DFT results

YScIn2N4 [I-4m2] (+3% biaxial strain in the (001) plane) was studied in r2SCAN, where its strain normal to the (001) plane equals -2.294 %.

Sc2InN3 [I4/mmm] (+2.25% biaxial strain in the (001) plane) was studied in r2SCAN, where its strain normal to the (001) plane equals -1.599 %.